Calculations on TlInH$_{2}$S$_{2}$ (space group P$\bar{1}$) with r2SCAN+D3(BJ) yield a volume of 23.1 Å³ per atom.
With DFT-LDA, we obtain for LaBr2Cl (space group Cmcm) a computed band gap of 2.93 eV.
With rVV10, we obtain for Tl2O2ClI (space group Pmm2) (+3.6% biaxial strain in the (001) plane) a density of states within about 0.2 eV of the Fermi level of 0.244 states/eV per atom, an energy relative to the unstrained cell of 17.41 meV/atom and a mean in-plane stress, positive in tension of 3.113 GPa.
Calculations on K$_{2}$TaNbO$_{6}$ (space group Imm2) (ε$_{biax}$ = -1% in the (010) plane) with HSE06 hybrid DFT (remark: doubtful: the cell's symmetry or starting geometry may have kept it from a lower structure) yield a computed band gap of 3.14 eV. In the lab, unstrained KTa0.5Nb0.5O3 (alloy) shows a band gap of 3.6 eV.
Calculations on Hf$_{2}$TiMoN$_{4}$ (space group P2/m) with DFT (PBEsol) yield a computed band gap of 0.00 eV.
With HSE06+D3(BJ), we obtain for SbTeBr (space group P21/m) a computed band gap of 1.01 eV.
With r2SCAN meta-GGA, we obtain for CsCuSe (space group Cmcm) (uniaxial strain ε = -1.2% along [100]) a lowest optical phonon at the zone centre (negative if imaginary) of 22.79 cm⁻¹, a mean electronic relative permittivity of 4.037 and a long-wavelength refractive index (mean over directions) of 2.009.
Calculations on RbRhO$_{2}$ (space group R$\bar{3}$m) with DFT (PBEsol) yield a computed band gap of 1.23 eV.
Calculations on W2Si (space group P-3m1) with r2SCAN meta-GGA yield a density of states within about 0.2 eV of the Fermi level of 0.612 states/eV per atom, a mean Fermi velocity of 6.469 10⁵ m/s, a Drude plasma energy (mean over directions) of 7.482 eV, a Drude plasma energy (in the basal plane) of 7.002 eV, a Drude plasma energy (along c) of 8.359 eV and a resistivity times mean free path, ρλ (mean over directions) of 6.577 10⁻¹⁶ Ω m².
With PET-OMat-S (machine-learned potential), we obtain for ordered chalcopyrite zinc tin diphosphide (uniaxial strain ε = +1.6% along [001]) a lowest optical phonon at the zone centre (negative if imaginary) of 81.31 cm⁻¹.
Calculations on TiPtGe (space group P6$_{3}$mc) with DFT-LDA yield a volume of 15.5 Å³ per atom.
With HSE06 hybrid DFT, we obtain for B$_{4}$N$_{2}$PAs (space group P3m1) (pressurized to 3 GPa) a lowest optical phonon at the zone centre (negative if imaginary) of 136.2 cm⁻¹.
Calculations on HfCuPd3Zn (space group R3m) with r2SCAN meta-GGA yield a density of 11.13 g/cm³, a mean distance to the nearest neighbour of 2.600 Å, a lattice constant a of 5.260 Å, a lattice constant c of 11.71 Å and a mean distance from the Pd site to its 6 nearest neighbours of 2.577 Å.
With EAM (force field), we obtain for MoNi$_{3}$ (space group R$\bar{3}$m) a lowest optical phonon at the zone centre (negative if imaginary) of 50.07 cm⁻¹.
Calculations on KAuS (space group Cmcm) with DD-RSH-CAM yield a computed smallest direct gap of 4.157 eV.
Calculations on NaLi$_{7}$O$_{4}$ (space group Imm2) with DFT (PBEsol) yield a volume of 10.1 Å³ per atom.
With optB88-vdW, we obtain for BiIn$_{2}$ScTe$_{6}$ (space group Cm) (remark: doubtful: it includes the strain energy of another functional's geometry) an energy of formation of -0.48 eV per atom.
Calculations on WTlOBr$_{4}$ (space group C2/m) (ε$_{biax}$ = -0.8% in the (100) plane) with HSE06 hybrid DFT yield a computed band gap of 0.00 eV.
Calculations on Ti$_{3}$Ag (space group Pm$\bar{3}$n) with r2SCAN meta-GGA yield a density of 6.239 g/cm³, a mean distance to the nearest neighbour of 2.633 Å, a lattice constant a of 5.115 Å and a mean distance from Ag to its 12 nearest neighbours of 2.860 Å.
With mBJ, we obtain for 4H-SiC (space group P63mc) (at 10 GPa) a computed smallest direct gap of 4.377 eV. In the lab, SiC (3C, F-43m) at ambient pressure shows a smallest direct gap of 6.0 eV (298 K).
Calculations on Cs2AgF3 (space group Immm) with HSE06 hybrid DFT yield a computed smallest direct gap of 4.135 eV.
With PET-OMat-S (machine-learned potential), we obtain for Sr$_{2}$IrNi$_{2}$ (space group Immm) a bulk modulus of 60 GPa.
Calculations on PdNiGa$_{2}$ (space group P4/mmm) with DFT-LDA (remark: doubtful: it includes the strain energy of another functional's geometry) yield an energy of formation of -0.48 eV per atom.
Calculations on Sc$_{2}$SbAsO$_{6}$ (space group R3m) (ε$_{biax}$ = +0.8% in the (10$\bar{1}$0) plane) with HSE06 hybrid DFT yield a volume of 14.8 Å³ per atom.